| compound | system | theory | remark | result |
|---|---|---|---|---|
| vacancy-compensated monoclinic P21/c HfO2 (6.25 cation% La, 1.56% of O sites vacant) with the dopants in successively filled adjacent cation layers perpendicular to [010] of the polar phase | stress-free, Hf30La2O63 cell | hybrid DFT (HSE06) | - | ⟨ε^S⟩, static relative permittivity 17.9; smallest principal component of the clamped static dielectric tensor 15.4; middle eigenvalue of the static dielectric tensor at fixed strain 18.7; ε_max^S (static, largest principal value) 19.7 |
| Sc-doped BaTiO3 perovskite with 1 Sc on Ti sites and 1 interstitial hydrogen per 8 f.u. | lowest arrangement found, stress-free, space group P1, pseudocubic axes a ≤ b ≤ c, single domain at 0 K and fixed strain | DFT-PBEsol | the same calculation in r2SCAN+rVV10 missed its lab check; functionals disagree over twofold along one direction; the cell is polar, so this may be a frozen ferroelectric's response | mean static relative permittivity 52.0; static dielectric constant along a 76.8; εb(0) 47.2; c-axis static κ 32.2 |
| polar orthorhombic (Pca21) HfO2 with Li on 6.25% of the cation sites and compensating vacancies on 4.69% of the O sites | stress-free, one quasi-random Hf30Li2O61 cell | hybrid DFT (HSE06) | - | ⟨ε^S⟩, static relative permittivity 22.9; low-frequency dielectric constant along [100], the long axis, at constant strain 19.0; low-frequency dielectric constant along [010], clamped cell 22.7; static relative permittivity εr along the polar c-axis at constant strain 27.1 |
| polar orthorhombic Hf0.5Zr0.5O2 whose cation sites are 6.25% Gd and 3.12% Si, with 1.56% of the O sites vacant to compensate | stress-free, one quasi-random Zr15Hf14Gd2SiO63 cell | r2SCAN+rVV10 | - | ⟨ε^S⟩, static relative permittivity 24.5; low-frequency dielectric constant along [100], the long axis, at constant strain 20.6; low-frequency dielectric constant along [010], clamped cell 25.8; static relative permittivity εr along the polar c-axis at constant strain 27.1 |
| P21/c Hf0.5Zr0.5O2 co-doped with 12.5% Ta on the cation sublattice and 6.25% N on the anion sublattice | stress-free, one quasi-random Hf14Zr14Ta4O60N4 cell | DFT-PBEsol | - | ⟨ε^S⟩, static relative permittivity 20.7; smallest principal component of the clamped static dielectric tensor 17.0; middle eigenvalue of the static dielectric tensor at fixed strain 22.2; ε_max^S (static, largest principal value) 22.9 |
| perovskite BaTiO3 with 2 Nd for Ba and 2 Al for Ti in 8 formula units | one quasi-random cell, stress-free, space group Cm, pseudocubic axes a ≤ b ≤ c, single domain at 0 K and fixed strain | DFT (LDA) | the same calculation in r2SCAN+rVV10 missed its lab check; a very soft mode makes the permittivity uncertain along one axis; the cell is polar, so this may be a frozen ferroelectric's response | mean static relative permittivity 224; static dielectric constant along a 510; εb(0) 81.0; c-axis static κ 81.0 |
| rock-salt MgO with 2 Sc for Mg and 1 Mg vacancy in 16 formula units | lowest arrangement found, stress-free, space group Fmm2, pseudocubic axes a ≤ b ≤ c, single domain at 0 K and fixed strain | DFT-PBEsol | the same calculation in r2SCAN+rVV10 missed its lab check; r2SCAN+rVV10 misses the rise in permittivity seen in real (Be,Mg)O films | mean static relative permittivity 12.0; static dielectric constant along a 11.8; εb(0) 11.8; c-axis static κ 12.5 |
| P21/c monoclinic phase of HfO2 with Y dopants on 6.25% of cation sites and W co-dopants on 3.12% | stress-free, one quasi-random Hf29Y2WO64 cell | hybrid DFT (HSE06) | - | ⟨ε^S⟩, static relative permittivity 17.7; smallest principal component of the clamped static dielectric tensor 14.6; middle eigenvalue of the static dielectric tensor at fixed strain 18.3; ε_max^S (static, largest principal value) 20.3 |
| perovskite BaTiO3 with 1 Mg for Ti and 2 Nb for Ti in 8 formula units | lowest arrangement found, stress-free, space group Cm, pseudocubic axes a ≤ b ≤ c, single domain at 0 K and fixed strain | DFT (LDA) | the same calculation in r2SCAN+rVV10 missed its lab check; the cell is polar, so this may be a frozen ferroelectric's response | mean static relative permittivity 88.4; static dielectric constant along a 89.0; εb(0) 89.0; c-axis static κ 87.2 |
| Sr,Mo-codoped polar orthorhombic HfO2 (Pca2₁) with 3.12% Sr and 3.12% Mo on the cation sites | stress-free, one quasi-random Hf30SrMoO64 cell | DFT (LDA) | - | ⟨ε^S⟩, static relative permittivity 22.5; low-frequency dielectric constant along [100], the long axis, at constant strain 20.4; low-frequency dielectric constant along [010], clamped cell 24.7; static relative permittivity εr along the polar c-axis at constant strain 22.5 |
| P21/c ZrO2 co-doped with 6.25% Y on the cation sublattice and 3.12% H on the anion sublattice | stress-free, one quasi-random Zr30Y2O62H2 cell | DFT-PBEsol | - | ⟨ε^S⟩, static relative permittivity 19.9; smallest principal component of the clamped static dielectric tensor 16.6; middle eigenvalue of the static dielectric tensor at fixed strain 20.8; ε_max^S (static, largest principal value) 22.4 |
| P21/c monoclinic phase of HfO2 with Si dopants on 6.25% of cation sites and Sn co-dopants on 6.25% | stress-free, one quasi-random Hf28Si2Sn2O64 cell | hybrid DFT (HSE06) | - | ⟨ε^S⟩, static relative permittivity 17.2; smallest principal component of the clamped static dielectric tensor 14.4; middle eigenvalue of the static dielectric tensor at fixed strain 17.2; ε_max^S (static, largest principal value) 19.9 |
| rutile TiO2 with 2 Ti replaced by La and 1 oxygen vacancy in a supercell of 16 formula units | lowest arrangement found, stress-free, space group P1, the ideal rutile cell's axes a ≤ b, single domain at 0 K and fixed strain | r2SCAN+rVV10 with PBEsol's Born charges and ε∞ | this method missed its lab check; the rutile cell is partly reconstructed; the rutile cell can't hold a distortion that may lower it; another form of the cell is lower in this method; the cell is polar, so this may be a frozen ferroelectric's response; undoped rutile TiO2 comes out much too soft | mean static relative permittivity 69.5; static dielectric constant along a 68.1 |
| BaTiO3 in its perovskite form | (001) film clamped to the lattice of LaNiO3, space group P4mm, pseudocubic axes a ≤ b, single domain at 0 K and fixed strain | DFT (LDA) | the same calculation in r2SCAN+rVV10 missed its lab check; the cell is polar, so this may be a frozen ferroelectric's response | mean static relative permittivity 32.0; static out-of-plane permittivity 17.2; static dielectric constant along a 39.4; εb(0) 39.4; c-axis static κ 17.2 |
| P21/c monoclinic phase of ZrO2 with La dopants on 9.38% of cation sites and V co-dopants on 9.38% | stress-free, one quasi-random Zr26La3V3O64 cell | DFT-PBEsol | - | ⟨ε^S⟩, static relative permittivity 25.6; smallest principal component of the clamped static dielectric tensor 20.6; middle eigenvalue of the static dielectric tensor at fixed strain 26.6; ε_max^S (static, largest principal value) 29.4 |
| perovskite BaZrO3 with 1 In for Zr and 1 interstitial H in 8 formula units | lowest arrangement found, stress-free, space group Pm, pseudocubic axes a ≤ b ≤ c, single domain at 0 K and fixed strain | r2SCAN+rVV10 with PBEsol's Born charges and ε∞ | this method missed its lab check | mean static relative permittivity 40.4; static dielectric constant along a 37.3; εb(0) 46.0; c-axis static κ 37.8 |